| crystal | method | remark | migration barrier of the pair of substitutional Ti and a vacancy on Rh sites [eV] |
|---|---|---|---|
| Ti diffusion in bulk Rh | r2SCAN meta-GGA | this method missed its lab check | 2.00 |